When Fe_V in indium vanadate-V (1/4 substitution) is calculated with PBEsol+SOC, the total spin moment m_s of the cell is 2.998 μB, the maximum site-projected spin moment is 2.139 μB and the highest atom-resolved orbital moment m_L in absolute value is 0.006 μB.

We ran r2SCAN+D4 on V_In⁰ (site 5 of 6) in In6GaNAs6 (Cm) (42-atom cell, chemical potentials of the pure elements) and found that its energy of formation is 3.43 eV.

When the (110) surface of TiMo3 (Fm-3m) (8.8 Å film) is calculated with DFT (PBEsol), the theoretical band-gap energy is 0.00 eV.

When the (10-10) surface of Ca6Pd2Ge (P-62m) (6.7 Å film) is calculated with HSE06 hybrid DFT, the mean density of states in a window of roughly ±0.2 eV centred on E_F is 0.729 states/eV per atom.